Calculated properties

According to r2SCAN meta-GGA, PuZn2P2 (P-3m1) has a CIE 1976 lightness of 67, a color coordinate a* of -3, a CIELAB b* (+ yellow, − blue) of -5 and a chroma (C*ab) of 6. According to r2SCAN meta-GGA, LaN4Sr (C2, no. 5) has a CIE 1976 lightness of 79, a color coordinate a* of 3, a CIELAB b* (+ yellow, − blue) of 22 and a chroma (C*ab) of 22. According to r2SCAN meta-GGA, AlGe4Hf2 (P-4m2, no. 115) has a CIE 1976 lightness of 78, a color coordinate a* of 2, a CIELAB b* (+ yellow, − blue) of 0.00 and a chroma (C*ab) of 2. At the r2SCAN meta-GGA level, La2Zn4Ga3Al (P-4m2) shows a CIE 1976 lightness of 80, a color coordinate a* of 0.00, a CIELAB b* (+ yellow, − blue) of 1 and a chroma (C*ab) of 1.